interstitial C at the coincidence interface of Si-terminated CoSi2(111) with Ta-terminated WC-type TaN(0001), most stable interstitial site, one solute atom per 0.86 nm², matched at 7:12 surface cells, rotated by 10.9°, TaN strained by -2.2% and -2.2% by r2SCAN meta-GGA (remark: not checked against measurements; an idealized interface, with no sites tried inside the TaN; it's nearly two separate defects in one place) -> segregation energy from its most stable form, which pushes one Co off its site into an interstice, in bulk CoSi2 (negative if bound) -1.80 eV